Simulation summary

Ge–H bond oxidation in GeH2(GeH3)-H (Ge cluster model) by aqueous HO2⁻, oxidation in a single elementary step, 1 molar etchant, 3 more waters included explicitly by r²SCAN-D4/SMD//B3LYP-D4 (remark: this method missed its lab check; B3LYP-D4 and ωB97M-V disagree, so the saddle may be misplaced; ωB97M-V's barriers for Ge and SiGe are far above those from measured etch rates) → overall free-energy barrier ΔG‡ (25 °C, largest climb from the reactants or any earlier minimum) 82.8 kJ mol⁻¹, log10 of the Eyring rate constant per bond (s⁻¹) at 25 °C and 1 M etchant -1.7